Computed values

DFT (r2SCAN) run on rhombohedral intermetallic Sr12RhPd6 [R-3, #148] finished: nearest neighbours (Sr–Rh) = 2.90 Å, nearest neighbours (Sr–Pd) = 2.99 Å
DFT (r2SCAN) run on cubic intermetallic TaNbWRu [F-43m, #216] finished: nearest neighbours (Nb–W) = 2.76 Å, nearest neighbours (Ta–Ru) = 2.76 Å, nearest neighbours (Ta–W) = 2.76 Å
r2SCAN+rVV10 run on tetragonal Cs5CoO2Te [P4/mmm, #123] finished: nearest neighbours (Co–O) = 1.73 Å, nearest neighbours (Cs–O) = 2.98 Å, nearest neighbours (Cs–Te) = 3.96 Å
r2SCAN+U run on monoclinic Ba4CePu3O12 (barium cerium plutonium oxide) [Cm, #8] finished: nearest neighbours (Pu–O) = 2.22 Å, nearest neighbours (Ce–O) = 2.24 Å, nearest neighbours (Ba–O) = 2.68 Å
DFT (r2SCAN) run on tetragonal Ta4MnSi (tantalum manganese silicide) [P4/mcc, #124] finished: nearest neighbours (Mn–Mn) = 2.52 Å, nearest neighbours (Si–Si) = 2.52 Å, nearest neighbours (Ta–Mn) = 2.61 Å
DFT (r2SCAN) run on TiNbInC [P-6m2] finished: nearest neighbours (Ti–C) = 2.11 Å, nearest neighbours (Nb–C) = 2.21 Å, nearest neighbours (Ti–In) = 3.01 Å, nearest neighbours (Nb–In) = 3.04 Å
r2SCAN+U run on triclinic FeP3O9 [P-1, #2] finished: nearest neighbours (P–O) = 1.46 Å, nearest neighbours (Fe–O) = 1.92 Å
DFT (r2SCAN) run on tetragonal intermetallic Rh2In2Ga [P4/mbm, #127] finished: nearest neighbours (Rh–Ga) = 2.47 Å, nearest neighbours (Rh–In) = 2.69 Å
DFT (r2SCAN) run on Rh2CuInB [P4/mmm] finished: nearest neighbours (Cu–B) = 2.00 Å, nearest neighbours (Rh–B) = 2.05 Å, nearest neighbours (Rh–In) = 2.87 Å
DFT (r2SCAN) run on trigonal Li2ZnS2 (lithium zinc sulfide) [P3m1, #156] finished: nearest neighbours (Li–S) = 2.33 Å, nearest neighbours (Zn–S) = 2.36 Å
r2SCAN+rVV10 run on triclinic C8H8Ag2N4O5S [P-1, #2] finished: nearest neighbours (O–H) = 0.98 Å, nearest neighbours (C–H) = 1.08 Å, nearest neighbours (C–N) = 1.33 Å, nearest neighbours (C–C) = 1.38 Å, nearest neighbours (O–S) = 1.47 Å, nearest neighbours (Ag–N) = 2.16 Å
DFT (r2SCAN) run on hexagonal intermetallic La5Mg [P-62m, #189] finished: nearest neighbours (La–La) = 3.45 Å, nearest neighbours (La–Mg) = 3.53 Å
DFT (r2SCAN) run on ZrTiCu2 [Fm-3m] finished: nearest neighbours (Ti–Cu) = 2.75 Å, nearest neighbours (Zr–Cu) = 2.75 Å
DFT (r2SCAN) run on orthorhombic intermetallic VPd5Au6 [Cmmm, #65] finished: nearest neighbours (Pd–Au) = 2.78 Å, nearest neighbours (V–Pd) = 2.79 Å
DFT (r2SCAN) run on triclinic intermetallic MgAg7Zn4 [P-1, #2] finished: nearest neighbours (Ag–Zn) = 2.71 Å, nearest neighbours (Mg–Ag) = 2.78 Å
r2SCAN+rVV10 run on monoclinic Sr2LaUS6 (strontium lanthanum uranium sulfide) [P2_1/c, #14] finished: nearest neighbours (U–S) = 2.60 Å, nearest neighbours (La–S) = 2.85 Å, nearest neighbours (Sr–S) = 2.97 Å